monoclinic Ga₂O₃ in C2/m, β-gallia-type structure, axes b < c < a, β = 104°, in hydrostatic tension by r²SCAN (remark: not checked against measurements; in r2SCAN an instability sets in before the peak; the crystal gives way abruptly) => ideal hydrostatic tensile strength (first peak of the true stress) 18.4 GPa, engineering mean linear strain at the peak stress 4.8 %